Sr3Sm2UN6 (C2/m) by r²SCAN (remark: 4f levels left out) → distance to the convex hull 0.0 meV per atom, crystallographic density Dx 7.31 g cm⁻³
Cs2CaCl3F (Immm) by r2SCAN+rVV10 → V/N 30.5 Å³/atom